Relaxed structures from a DFT study of the ligand transfer O* + BBr3 → O-BBr2* + Br*, which hands Br to a top Y atom (originally bonded to 5 O) on bare bixbyite Y2O3(111)

They can include metastable forms and reference structures, such as a clean host or a free molecule. Learned potentials proposed many of the starting structures, and made any amorphous part.

A slab (BBr3O72Y48), relaxed in r2SCAN+rVV10 with the first 40 atoms held:
124
Lattice="14.9658 0 0 -7.4829 12.9608 0 0 0 22.5" pbc="T T F"
O -0.028 6.558 6
O -1.793 9.699 6
O 1.81 9.658 6
O 3.585 6.307 6.317
O -3.818 6.697 6.316
O 0.222 12.912 6.317
O 9.199 3.11 6.449
O 7.665 6.412 6.45
O 10.955 0.029 6.457
O 5.573 3.434 6.451
O 2.027 3.454 6.459
O 9.457 9.473 6.458
Y -0.003 8.639 6.75
Y 7.278 2.026 6.811
Y 9.565 5.29 6.811
Y 5.596 5.64 6.811
Y -1.866 5.791 6.893
Y 3.394 8.45 6.894
Y -1.538 11.675 6.894
Y 11.103 2.109 7.04
Y 3.754 2.286 7.041
Y 1.62 5.534 7.039
Y 7.582 8.562 7.041
Y -3.504 8.785 7.039
Y 1.873 11.597 7.039
Y 0.318 2.337 7.259
Y -5.621 11.512 7.259
Y 5.294 12.068 7.259
O 1.976 0.774 7.368
O 13.301 1.325 7.368
O 7.161 10.857 7.368
O 5.379 0.816 7.641
O 11.563 4.25 7.64
O 5.496 7.889 7.642
O -0.355 4.382 7.806
O 3.86 10.463 7.806
O -3.515 11.071 7.805
O -1.696 7.598 8.076
O 1.743 7.694 8.076
O -0.058 10.624 8.076
O 7.563 2.277 8.98
O 5.672 5.277 8.971
O 9.206 5.399 8.972
O 11.001 1.912 9.217
O 3.629 2.479 9.213
O 7.818 8.569 9.208
O -4.057 8.647 9.349
O 1.995 5.135 9.36
O -5.804 11.65 9.432
O 2.046 12.139 9.368
O 5.511 12.159 9.449
O 0.272 2.105 9.452
Y 2.141 0.874 9.824
Y 5.604 1.32 9.832
Y 11.005 4.168 9.803
Y 5.844 7.453 9.806
Y 7.173 10.664 9.822
Y 13.106 1.398 9.877
Y -0.001 4.327 10.003
Y 7.47 4.319 9.999
Y -3.749 10.792 10.011
Y 3.731 10.778 10.013
Y 9.121 1.185 10.245
Y 3.941 4.477 10.208
Y 1.824 7.256 10.217
Y 9.376 7.296 10.216
Y -2.146 7.761 10.192
Y 0.306 10.928 10.216
O -0.296 6.528 10.613
O 1.993 9.448 10.632
O -1.711 9.935 10.569
O -2.011 3.513 10.691
O 5.458 9.456 10.667
O -3.436 12.937 10.672
O 11.33 6.152 10.813
O 3.953 6.736 10.817
O 7.199 0.076 10.876
O 5.743 3.244 11.036
O 7.401 6.354 11.047
O 9.264 3.397 11.068
O 1.687 1.028 11.946
O 7.552 10.971 11.946
O 13.06 1.007 12.062
O 0.329 4.242 12.242
O -3.976 10.528 12.227
O 3.657 11.131 12.208
O 9.575 0.9 12.414
O 3.38 4.374 12.374
O 9.579 7.82 12.383
O 0.258 10.688 12.526
O 1.636 7.328 12.708
O -1.995 7.846 12.676
Y -0.337 6.316 12.787
Y -1.866 10.079 12.758
Y 2.178 9.585 12.877
Y -1.515 3.114 12.951
Y 11.191 6.358 12.978
Y 3.833 6.527 12.99
Y 5.632 9.958 12.973
Y -3.961 12.803 12.987
Y 1.886 2.827 13.131
Y 9.028 9.923 13.141
Y 0.004 12.938 13.11
Y 9.207 3.009 13.228
Y 5.368 3.343 13.197
Y 7.67 6.608 13.212
Y 7.484 12.938 13.274
Y 4.008 12.958 13.273
O 7.251 2.21 13.505
O 4.027 8.592 13.53
O -2.073 5.133 13.554
O 9.377 5.195 13.568
O 5.751 5.517 13.563
O -1.946 12.126 13.553
O 3.806 1.929 13.717
O 7.274 8.675 13.714
O 0.049 2.062 14.013
O -5.692 11.904 14.023
O 5.716 11.88 14.028
O 11.402 2.37 14.207
Br 1.964 11.761 15.126
B 11.334 2.633 15.496
Br 9.558 2.735 16.346
Br 12.85 2.903 16.641

A slab (BBr3O72Y48), relaxed in r2SCAN+rVV10 with the first 40 atoms held:
124
Lattice="14.9658 0 0 -7.4829 12.9608 0 0 0 22.5" pbc="T T F"
O -0.028 6.558 6
O -1.793 9.699 6
O 1.81 9.658 6
O 3.585 6.307 6.317
O -3.818 6.697 6.316
O 0.222 12.912 6.317
O 9.199 3.11 6.449
O 7.665 6.412 6.45
O 10.955 0.029 6.457
O 5.573 3.434 6.451
O 2.027 3.454 6.459
O 9.457 9.473 6.458
Y -0.003 8.639 6.75
Y 7.278 2.026 6.811
Y 9.565 5.29 6.811
Y 5.596 5.64 6.811
Y -1.866 5.791 6.893
Y 3.394 8.45 6.894
Y -1.538 11.675 6.894
Y 11.103 2.109 7.04
Y 3.754 2.286 7.041
Y 1.62 5.534 7.039
Y 7.582 8.562 7.041
Y -3.504 8.785 7.039
Y 1.873 11.597 7.039
Y 0.318 2.337 7.259
Y -5.621 11.512 7.259
Y 5.294 12.068 7.259
O 1.976 0.774 7.368
O 13.301 1.325 7.368
O 7.161 10.857 7.368
O 5.379 0.816 7.641
O 11.563 4.25 7.64
O 5.496 7.889 7.642
O -0.355 4.382 7.806
O 3.86 10.463 7.806
O -3.515 11.071 7.805
O -1.696 7.598 8.076
O 1.743 7.694 8.076
O -0.058 10.624 8.076
O 7.54 2.291 8.975
O 5.673 5.275 8.976
O 9.21 5.408 8.976
O 11.003 1.909 9.212
O 3.625 2.481 9.216
O 7.823 8.572 9.207
O 2.033 12.133 9.346
O 1.999 5.137 9.372
O -4.052 8.632 9.354
O -5.8 11.649 9.435
O 5.52 12.166 9.435
O 0.281 2.125 9.45
Y 2.138 0.879 9.835
Y 5.595 1.318 9.829
Y 13.121 1.4 9.846
Y 10.997 4.151 9.808
Y 5.846 7.461 9.806
Y 7.171 10.672 9.826
Y 0.004 4.335 10.017
Y 7.467 4.311 10.014
Y -3.746 10.789 10.019
Y 3.734 10.808 10.022
Y 9.1 1.168 10.219
Y 3.943 4.473 10.226
Y 1.864 7.281 10.202
Y 9.363 7.294 10.195
Y -2.139 7.747 10.19
Y 0.299 10.921 10.218
O -0.258 6.558 10.609
O 2.009 9.469 10.628
O -1.714 9.899 10.589
O -2.017 3.525 10.703
O 5.46 9.467 10.662
O -3.448 12.932 10.678
O 7.163 0.058 10.846
O 3.974 6.736 10.82
O 11.329 6.139 10.863
O 9.27 3.383 11.04
O 5.742 3.239 11.056
O 7.403 6.363 11.052
O 7.556 10.979 11.949
O 13.193 0.955 11.994
O 1.693 1.071 11.959
O -3.978 10.503 12.232
O 3.672 11.167 12.207
O 9.508 0.805 12.337
O 0.255 4.297 12.294
O 3.355 4.392 12.39
O 9.578 7.83 12.386
O 0.246 10.666 12.526
O 1.683 7.365 12.659
O -1.971 7.765 12.741
Y -0.186 6.378 12.769
Y -1.864 10.061 12.784
Y -1.622 2.978 12.94
Y 2.211 9.654 12.877
Y 11.077 6.448 12.981
Y 3.856 6.542 12.993
Y 5.618 10.01 12.979
Y -3.959 12.815 12.992
Y 0.004 12.955 13.098
Y 1.861 2.856 13.165
Y 9.349 2.978 13.2
Y 5.402 3.318 13.225
Y 7.636 6.603 13.221
Y 9.018 9.943 13.154
Y 11.486 0.14 13.286
Y 7.481 12.945 13.276
O 9.368 5.212 13.546
O 4.033 8.61 13.539
O -1.958 12.106 13.542
O 7.293 2.199 13.56
O 5.748 5.507 13.579
O 3.795 1.945 13.73
O 11.391 2.393 13.722
O 7.268 8.679 13.703
O 0.004 2.07 14.031
O -2.03 5.176 14.023
O -5.68 11.911 14.026
O 5.707 11.927 14.028
Br 1.949 11.805 15.117
B -1.863 5.691 15.202
Br -0.046 5.936 15.936
Br -3.321 6.499 16.215
